binary-encounter-Bethe (BEB) theory on G0W0 levels//ωB97X-D3(BJ) predicts that gaseous HCOOH (name: formic acid) (remark: not checked against measurements) has a total electron-impact ionization cross section at 100 eV of 5.42 Å², a total electron-impact ionization cross section at 200 eV of 4.67 Å², a total electron-impact ionization cross section at 500 eV of 2.93 Å² and a total electron-impact ionization cross section at 1000 eV of 1.82 Å².
binary-encounter-Bethe (BEB) theory on G0W0 levels//ωB97X-D3(BJ) gives gaseous C2HF3 (name: trifluoroethylene) (remark: not checked against measurements) a total electron-impact ionization cross section at 100 eV of 7.12 Å², a total electron-impact ionization cross section at 200 eV of 6.44 Å², a total electron-impact ionization cross section at 500 eV of 4.20 Å² and a total electron-impact ionization cross section at 1000 eV of 2.67 Å².
binary-encounter-Bethe (BEB) theory on G0W0 levels//ωB97X-D3(BJ) predicts that gaseous RuOCl3 (name: trichlorooxoruthenium) (remark: not checked against measurements) has a total electron-impact ionization cross section at 100 eV of 15.9 Å², a total electron-impact ionization cross section at 200 eV of 12.7 Å², a total electron-impact ionization cross section at 500 eV of 7.54 Å² and a total electron-impact ionization cross section at 1000 eV of 4.58 Å².
binary-encounter-Bethe (BEB) theory on G0W0 levels//ωB97X-D3(BJ) predicts that gaseous ScCl2I (name: dichloroiodoscandium) (remark: not checked against measurements) has a total electron-impact ionization cross section at 100 eV of 14.6 Å², a total electron-impact ionization cross section at 200 eV of 11.1 Å², a total electron-impact ionization cross section at 500 eV of 6.26 Å² and a total electron-impact ionization cross section at 1000 eV of 3.74 Å².
binary-encounter-Bethe (BEB) theory on G0W0 levels//ωB97X-D3(BJ) gives gaseous MePO3H2 (name: methylphosphonic acid) (remark: not checked against measurements) a total electron-impact ionization cross section at 100 eV of 11.1 Å², a total electron-impact ionization cross section at 200 eV of 9.29 Å², a total electron-impact ionization cross section at 500 eV of 5.68 Å² and a total electron-impact ionization cross section at 1000 eV of 3.50 Å².
binary-encounter-Bethe (BEB) theory on G0W0 levels//ωB97X-D3(BJ) gives gaseous TiCl3(OSiH3) (name: trichloro(siloxo)titanium) (remark: not checked against measurements) a total electron-impact ionization cross section at 100 eV of 18.4 Å², a total electron-impact ionization cross section at 200 eV of 14.4 Å², a total electron-impact ionization cross section at 500 eV of 8.41 Å² and a total electron-impact ionization cross section at 1000 eV of 5.08 Å².
binary-encounter-Bethe (BEB) theory on Hartree-Fock orbitals with an ωB97M-V threshold predicts that gaseous Ta(CH2SiMe3)Cl4 (name: tetrachloro(trimethylsilylmethyl)tantalum) (remark: not checked against measurements) has a total electron-impact ionization cross section at 100 eV of 28.5 Å², a total electron-impact ionization cross section at 200 eV of 22.3 Å², a total electron-impact ionization cross section at 500 eV of 12.9 Å² and a total electron-impact ionization cross section at 1000 eV of 7.79 Å².
binary-encounter-Bethe (BEB) theory on G0W0 levels//ωB97X-D3(BJ) gives gaseous Ni(OH)(hfac) (name: (hexafluoroacetylacetonato)(hydroxo)nickel) (remark: not checked against measurements) a total electron-impact ionization cross section at 100 eV of 22.8 Å², a total electron-impact ionization cross section at 200 eV of 20.9 Å², a total electron-impact ionization cross section at 500 eV of 13.9 Å² and a total electron-impact ionization cross section at 1000 eV of 8.92 Å².
binary-encounter-Bethe (BEB) theory on G0W0 levels//ωB97X-D3(BJ) predicts that gaseous TaH2Cl3 (name: trichlorodihydridotantalum) (remark: not checked against measurements) has a total electron-impact ionization cross section at 100 eV of 14.8 Å², a total electron-impact ionization cross section at 200 eV of 11.4 Å², a total electron-impact ionization cross section at 500 eV of 6.56 Å² and a total electron-impact ionization cross section at 1000 eV of 3.94 Å².
binary-encounter-Bethe (BEB) theory on G0W0 levels//ωB97X-D3(BJ) predicts that gaseous NbO2Cl (name: chlorodioxoniobium) (remark: not checked against measurements) has a total electron-impact ionization cross section at 100 eV of 10.8 Å², a total electron-impact ionization cross section at 200 eV of 8.89 Å², a total electron-impact ionization cross section at 500 eV of 5.38 Å² and a total electron-impact ionization cross section at 1000 eV of 3.31 Å².
binary-encounter-Bethe (BEB) theory on G0W0 levels//ωB97X-D3(BJ) gives gaseous Ta(NtBu)F3 (name: (tert-butylimido)trifluorotantalum) (remark: not checked against measurements) a total electron-impact ionization cross section at 100 eV of 20.6 Å², a total electron-impact ionization cross section at 200 eV of 17.2 Å², a total electron-impact ionization cross section at 500 eV of 10.6 Å² and a total electron-impact ionization cross section at 1000 eV of 6.53 Å².
binary-encounter-Bethe (BEB) theory on G0W0 levels//ωB97X-D3(BJ) gives gaseous SiHCl2I (name: dichloroiodosilane) (remark: not checked against measurements) a total electron-impact ionization cross section at 100 eV of 14.2 Å², a total electron-impact ionization cross section at 200 eV of 10.6 Å², a total electron-impact ionization cross section at 500 eV of 5.90 Å² and a total electron-impact ionization cross section at 1000 eV of 3.50 Å².